First-principles data

* Cu at the Ga site of silica chabazite containing 2 Ge: PBE-D4 binding energy of CO 149 kJ/mol, binding energy of N2 70.3 kJ/mol, binding energy of CO2 41.0 kJ/mol, D_f 3.0 Å